Q: What does DFT-PBEsol give for Rb2NaAlF6 (space group P-3m1)?
A: The elastic constant C33 is 54.03 GPa, the elastic constant C44 is 5.59 GPa, the Poisson's ratio (Hill average) is 0.223, the longitudinal speed of sound in a polycrystal is 3.049 km/s, the transverse speed of sound in a polycrystal is 1.821 km/s and the elastic Debye temperature is 230.6 K.

Q: What does DFT-PBEsol give for SrZrN2 (space group R-3m)?
A: The elastic constant C33 is 344.6 GPa, the elastic constant C44 is 107.8 GPa, the Poisson's ratio (Hill average) is 0.210, the longitudinal speed of sound in a polycrystal is 7.283 km/s, the transverse speed of sound in a polycrystal is 4.410 km/s and the elastic Debye temperature is 598.1 K.

Q: What does DFT-PBEsol give for RbScC2O6 (space group R-3)?
A: The elastic constant C33 is 34.01 GPa, the elastic constant C44 is 13.81 GPa, the Poisson's ratio (Hill average) is 0.288, the longitudinal speed of sound in a polycrystal is 4.961 km/s, the transverse speed of sound in a polycrystal is 2.705 km/s and the elastic Debye temperature is 376.9 K.

Q: What does DFT-PBEsol give for Ta4VCN4 (space group P3m1)?
A: The elastic constant C33 is 842.5 GPa, the elastic constant C44 is 212.1 GPa, the Poisson's ratio (Hill average) is 0.224, the longitudinal speed of sound in a polycrystal is 6.954 km/s, the transverse speed of sound in a polycrystal is 4.147 km/s and the elastic Debye temperature is 627.3 K.

Q: What does DFT-r2SCAN give for HfMoB4 (space group P6/mmm)?
A: The elastic constant C33 is 474.8 GPa, the elastic constant C44 is 214.1 GPa, the Poisson's ratio (Hill average) is 0.204, the longitudinal speed of sound in a polycrystal is 7.750 km/s, the transverse speed of sound in a polycrystal is 4.727 km/s and the elastic Debye temperature is 740.0 K.

Task: estimate the DFT-PBEsol result for AlCdPt2In2 (space group P-4m2).
Answer: elastic constant C33 140.3 GPa, elastic constant C44 26.78 GPa, Poisson's ratio (Hill average) 0.393, longitudinal speed of sound in a polycrystal 3.773 km/s, transverse speed of sound in a polycrystal 1.585 km/s and elastic Debye temperature 195.4 K

Q: What does DFT-PBEsol give for Hf3CN2 (space group I4/mmm)?
A: The elastic constant C33 is 594.3 GPa, the elastic constant C44 is 168.6 GPa, the Poisson's ratio (Hill average) is 0.215, the longitudinal speed of sound in a polycrystal is 6.284 km/s, the transverse speed of sound in a polycrystal is 3.787 km/s and the elastic Debye temperature is 550.3 K.

Task: estimate the DFT-PBEsol result for Na2LiOCl (space group P4/mmm).
Answer: elastic constant C33 103.5 GPa, elastic constant C44 25.19 GPa, Poisson's ratio (Hill average) 0.220, longitudinal speed of sound in a polycrystal 5.940 km/s, transverse speed of sound in a polycrystal 3.561 km/s and elastic Debye temperature 469.1 K

Q: What does DFT-PBEsol give for In5AlN3As3 (space group P3m1)?
A: The elastic constant C33 is 160.2 GPa, the elastic constant C44 is 26.30 GPa, the Poisson's ratio (Hill average) is 0.329, the Vickers hardness (empirical estimate) is 4.763 GPa, the longitudinal speed of sound in a polycrystal is 4.580 km/s and the transverse speed of sound in a polycrystal is 2.313 km/s.

Q: What does DFT-PBEsol give for Sr5LaMg2Ag4 (space group I4/mmm)?
A: The elastic constant C33 is 35.30 GPa, the elastic constant C44 is 20.25 GPa, the Poisson's ratio (Hill average) is 0.287, the longitudinal speed of sound in a polycrystal is 3.196 km/s, the transverse speed of sound in a polycrystal is 1.746 km/s and the elastic Debye temperature is 186.6 K.

Q: What does DFT-HSE06 give for Ca2MgGa3 (space group R-3m)?
A: The elastic constant C33 is 119.9 GPa, the elastic constant C44 is 31.94 GPa, the Poisson's ratio (Hill average) is 0.221, the longitudinal speed of sound in a polycrystal is 4.664 km/s, the transverse speed of sound in a polycrystal is 2.793 km/s and the elastic Debye temperature is 326.7 K.

Task: estimate the DFT-PBEsol result for SrGeV2O8 (space group P-3).
Answer: elastic constant C33 108.3 GPa, elastic constant C44 34.39 GPa, longitudinal speed of sound in a polycrystal 4.362 km/s, transverse speed of sound in a polycrystal 2.775 km/s and elastic Debye temperature 379.1 K

Q: What does DFT-PBEsol give for V4CrNi (space group P4/mmm)?
A: The elastic constant C33 is 314.2 GPa, the elastic constant C44 is 46.49 GPa, the Poisson's ratio (Hill average) is 0.385, the longitudinal speed of sound in a polycrystal is 6.403 km/s, the transverse speed of sound in a polycrystal is 2.773 km/s and the elastic Debye temperature is 405.2 K.

Q: What does DFT-PBEsol give for LaNiAs (space group I4_1md)?
A: The elastic constant C33 is 183.9 GPa, the elastic constant C44 is 39.72 GPa, the Poisson's ratio (Hill average) is 0.315, the longitudinal speed of sound in a polycrystal is 4.713 km/s, the transverse speed of sound in a polycrystal is 2.449 km/s and the elastic Debye temperature is 301.2 K.

Task: estimate the DFT-HSE06 result for HfPd5Zn (space group P4/mmm).
Answer: elastic constant C33 169.4 GPa, elastic constant C44 74.14 GPa, Poisson's ratio (Hill average) 0.331, longitudinal speed of sound in a polycrystal 4.397 km/s, transverse speed of sound in a polycrystal 2.211 km/s and elastic Debye temperature 292.0 K

Task: estimate the DFT-HSE06 result for BaMgInSn2 (space group I-4m2).
Answer: elastic constant C33 60.01 GPa, elastic constant C44 9.23 GPa, Poisson's ratio (Hill average) 0.344, longitudinal speed of sound in a polycrystal 3.176 km/s, transverse speed of sound in a polycrystal 1.551 km/s and elastic Debye temperature 166.4 K

Q: What does DFT-PBEsol give for Hf2ZrNbN4 (space group P-6m2)?
A: The elastic constant C33 is 551.0 GPa, the elastic constant C44 is 134.3 GPa, the Poisson's ratio (Hill average) is 0.260, the longitudinal speed of sound in a polycrystal is 6.782 km/s, the transverse speed of sound in a polycrystal is 3.864 km/s and the elastic Debye temperature is 570.7 K.

Task: estimate the HSEsol result for ZnNb2B6 (space group P6/mmm).
Answer: elastic constant C33 488.6 GPa, elastic constant C44 182.5 GPa, Poisson's ratio (Hill average) 0.202, longitudinal speed of sound in a polycrystal 9.166 km/s, transverse speed of sound in a polycrystal 5.604 km/s and elastic Debye temperature 888.2 K

Task: estimate the DFT-PBEsol result for MoNb5N6 (space group P-6m2).
Answer: elastic constant C33 647.0 GPa, elastic constant C44 176.2 GPa, Poisson's ratio (Hill average) 0.264, longitudinal speed of sound in a polycrystal 8.370 km/s, transverse speed of sound in a polycrystal 4.741 km/s and elastic Debye temperature 720.5 K

Q: What does DFT-PBEsol give for KTlSi (space group P-6m2)?
A: The elastic constant C33 is 31.52 GPa, the elastic constant C44 is 7.99 GPa, the Poisson's ratio (Hill average) is 0.242, the longitudinal speed of sound in a polycrystal is 3.142 km/s, the transverse speed of sound in a polycrystal is 1.833 km/s and the elastic Debye temperature is 191.5 K.

Task: estimate the DFT-PBEsol result for Co2ZrGe2 (space group I4/mmm).
Answer: elastic constant C33 297.3 GPa, elastic constant C44 91.08 GPa, Poisson's ratio (Hill average) 0.289, longitudinal speed of sound in a polycrystal 5.971 km/s, transverse speed of sound in a polycrystal 3.251 km/s and elastic Debye temperature 446.1 K

Q: What does DFT-PBEsol give for K5AuI4 (space group I4/mmm)?
A: The elastic constant C33 is 29.82 GPa, the elastic constant C44 is 3.24 GPa, the Poisson's ratio (Hill average) is 0.290, the longitudinal speed of sound in a polycrystal is 2.376 km/s, the transverse speed of sound in a polycrystal is 1.293 km/s and the elastic Debye temperature is 123.7 K.

Task: estimate the optPBE-vdW result for Y2PdAg (space group P4/mmm).
Answer: elastic constant C33 103.7 GPa, elastic constant C44 30.65 GPa, Poisson's ratio (Hill average) 0.333, longitudinal speed of sound in a polycrystal 4.045 km/s, transverse speed of sound in a polycrystal 2.026 km/s and elastic Debye temperature 238.0 K

Task: estimate the DFT-PBEsol result for YIn4N5 (space group I-4m2).
Answer: elastic constant C33 158.9 GPa, elastic constant C44 55.76 GPa, Poisson's ratio (Hill average) 0.353, longitudinal speed of sound in a polycrystal 5.389 km/s, transverse speed of sound in a polycrystal 2.566 km/s and elastic Debye temperature 341.4 K

Q: What does DFT-PBEsol give for SnGeSeTe (space group R3m)?
A: The elastic constant C33 is 54.53 GPa, the elastic constant C44 is 39.02 GPa, the Poisson's ratio (Hill average) is 0.228, the longitudinal speed of sound in a polycrystal is 3.642 km/s, the transverse speed of sound in a polycrystal is 2.163 km/s and the elastic Debye temperature is 239.6 K.

Task: estimate the DFT-PBEsol result for Nb4Pt (space group I4/m).
Answer: elastic constant C33 297.6 GPa, elastic constant C44 71.31 GPa, highest zone-centre vibration of the computed cell 257.4 cm⁻¹, Poisson's ratio (Hill average) 0.337, longitudinal speed of sound in a polycrystal 5.290 km/s and transverse speed of sound in a polycrystal 2.621 km/s

Task: estimate the DFT-PBEsol result for LaZn3In (space group I4mm).
Answer: elastic constant C33 98.01 GPa, elastic constant C44 29.75 GPa, Poisson's ratio (Hill average) 0.314, longitudinal speed of sound in a polycrystal 3.994 km/s, transverse speed of sound in a polycrystal 2.081 km/s and elastic Debye temperature 253.0 K

Q: What does optB88-vdW give for Tl3Cd2Cl7 (space group I4/mmm)?
A: The elastic constant C33 is 49.06 GPa, the elastic constant C44 is 3.96 GPa, the Poisson's ratio (Hill average) is 0.365, the longitudinal speed of sound in a polycrystal is 2.800 km/s, the transverse speed of sound in a polycrystal is 1.292 km/s and the elastic Debye temperature is 139.6 K.

Q: What does DFT-r2SCAN give for Na2HgSnS4 (space group I-4)?
A: The elastic constant C33 is 27.80 GPa, the elastic constant C44 is 15.89 GPa, the highest zone-centre vibration of the computed cell is 345.4 cm⁻¹, the Poisson's ratio (Hill average) is 0.377, the longitudinal speed of sound in a polycrystal is 3.308 km/s and the transverse speed of sound in a polycrystal is 1.470 km/s.

Q: What does DFT-PBEsol give for BaLaPt2Bi2 (space group P-3m1)?
A: The elastic constant C33 is 56.45 GPa, the elastic constant C44 is 25.04 GPa, the Poisson's ratio (Hill average) is 0.375, the longitudinal speed of sound in a polycrystal is 2.850 km/s, the transverse speed of sound in a polycrystal is 1.276 km/s and the elastic Debye temperature is 141.0 K.

Task: estimate the B3LYP result for Ta4Rh4Ga2BiSb (space group I-4).
Answer: elastic constant C33 233.6 GPa, elastic constant C44 76.78 GPa, Poisson's ratio (Hill average) 0.320, longitudinal speed of sound in a polycrystal 4.692 km/s, transverse speed of sound in a polycrystal 2.415 km/s and elastic Debye temperature 300.0 K

Measurements on CuGaSe2 (chalcopyrite, I-42d) find a Debye temperature of 275 K.
Task: estimate the DFT-r2SCAN result for CuGaSe2 (space group P42/m).
Answer: elastic constant C33 49.50 GPa, elastic constant C44 2.65 GPa, Poisson's ratio (Hill average) 0.273, longitudinal speed of sound in a polycrystal 2.089 km/s, transverse speed of sound in a polycrystal 1.168 km/s and elastic Debye temperature 128.2 K